## HfO2(-111) (monoclinic, hydroxylated, 2.3 terminal OH nm⁻² + 2.3 bridging OH nm⁻²), Cl atom (in ClHHfO; bonded to Hf) of the adsorbed product of the step (O)2HfCl2* + H2O → (O)2HfCl(OH)* + HCl (earlier: HfCl4 binds at O-H and loses Cl as HCl, then the grafted group loses Cl as HCl to another O-H), adsorbed at a surface density of 0.76 × 10¹⁴ per cm²
r2SCAN ΔSCF on r2SCAN+rVV10 geometries results
remark: its lab check passed, but had no case like this; the product may have lower forms
core-level Cl 2p3/2 binding energy (from the vacuum level of the adsorbate-free surface, calibrated to one measured line): 204.32 eV

## amorphous Al2O3 with 7.2 OH groups/nm², Cl atom (bonded to Ti; one of 4 alike) of intact adsorbed TiCl4, adsorbed at a surface density of 0.90 × 10¹⁴ per cm²
HSE06 ΔSCF on r2SCAN+rVV10 geometries results
remark: its lab check passed, but had no case like this; one small patch, and a learned potential made the glass; the surface is metastable, as it has a lower form
core-level Cl 2p3/2 binding energy (from the vacuum level of the adsorbate-free surface, calibrated to one measured line): 203.65 eV

## clean (010) face of orthorhombic NiSi (Pnma, shortest axis b), Cl atom (in BCl2; bonded to B) of reacted BCl3 (split into BCl2 (on Ni and Si) and Cl (on Si)), adsorbed at a surface density of 0.89 × 10¹⁴ per cm²
RPBE ΔSCF on r2SCAN+rVV10 geometries results
remark: its lab check passed, but had no case like this; the thin slab distorts; the surface is metastable, as it has a lower form; other products may be lower
core-level Cl 2p3/2 binding energy (from the Fermi level, calibrated to one measured line): 198.54 eV

## bare (0001)-oriented ruthenium surface, Cl atom (bonded to 3 Ru of the surface) of reacted SiCl2 (split into ClSi (on Ru) and Cl (on Ru)), adsorbed at a surface density of 0.99 × 10¹⁴ per cm²
RPBE ΔSCF on r2SCAN+rVV10 geometries results
remark: its lab check passed, but had no case like this; other products may be lower
core-level Cl 2p3/2 binding energy (from the Fermi level, calibrated to one measured line): 198.87 eV

## bare monoclinic ZrO2(-111), Cl atom (in Cl3Hf; bonded to Hf, and to Zr of the surface; Cl-Hf 2.49 Å, Cl-surface Zr 2.81 Å) of the adsorbed product of the step HfCl4 → HfCl3* + Cl*, coverage 0.75 per nm²
r2SCAN ΔSCF on r2SCAN+rVV10 geometries results
remark: its lab check passed, but had no case like this; the product may have lower forms
core-level Cl 2p3/2 binding energy (from the vacuum level of the adsorbate-free surface, calibrated to one measured line): 204.21 eV

## bare (111)-oriented copper surface, Cl atom (bonded to Mo, and to Cu of the surface) of intact adsorbed MoO2Cl2, adsorbed at a surface density of 1.14 × 10¹⁴ per cm²
PBEsol ΔSCF on r2SCAN+rVV10 geometries results
remark: its lab check passed, but had no case like this; partly dissociated, with a bond stretched by over 18%; at best metastable, as a reacted form is lower
core-level Cl 2p3/2 binding energy (from the Fermi level, calibrated to one measured line): 198.70 eV

## bare (0001)-oriented cobalt surface, Cl atom (bonded to 3 Co of the surface) of the adsorbed product of the step HfCl4 → HfCl3* + Cl*, adsorbed at a surface density of 1.19 × 10¹⁴ per cm²
RPBE ΔSCF on r2SCAN+rVV10 geometries results
remark: its lab check passed, but had no case like this; the product may have lower forms
core-level Cl 2p3/2 binding energy (from the Fermi level, calibrated to one measured line): 198.66 eV

## p(2×2)-O/Ir(111) (0.25 ML, fcc hollow), Cl atom (in CH3AlCl; bonded to Al) of reacted AlMe2Cl (split into CH3AlCl (on Ir and O) and CH3 (on O)), adsorbed at a surface density of 0.98 × 10¹⁴ per cm²
RPBE ΔSCF on r2SCAN+rVV10 geometries results
remark: its lab check passed, but had no case like this; other products may be lower
core-level Cl 2p3/2 binding energy (from the Fermi level, calibrated to one measured line): 198.50 eV